Calculated properties

formula & system & functional & remark & result \\
\hline
ZrO$_2$ in the antipolar Pbca structure with a cation-site Sn doping level of 6.25% & coherent with the (111) plane of the polar phase at 0% biaxial strain, in its own most stable orientation, one SQS supercell (Zr$_{30}$Sn$_2$O$_{64}$) & HSE06 on r2SCAN+rVV10 geometries & not checked against measurements & top of the occupied states relative to that of the polar orthorhombic Pca2_1 film, anion-aligned -0.11 eV; ΔE$_C$ relative to the polar Pca21 film (aligned at the anions) -0.16 eV \\
a-Ga-Zn-O (cation ratio Ga:Zn = 2:1) & Ga atom (bonded to 4 O; 3.61 Å from the defect) at interstitial H (charge -1; as a hydroxyl; nearest metals Ga at 2.4 Å, Ga at 2.5 Å, Ga at 2.6 Å, Ga at 2.8 Å and Zn at 3.0 Å) & r²SCAN & not checked against measurements; a learned potential made the glass; metals trap two of the electrons; includes a lasting rearrangement of the glass; without the cell's charged background, about 0.2 eV higher per unit of positive charge; with the core hole its sign may differ & Ga 1s BE shift (initial state only) vs. mean Ga BE of the defect-free film 0.43 eV; ΔE$_B$(Ga 1s, initial state) with respect to the same site in the defect-free cell 0.00 eV \\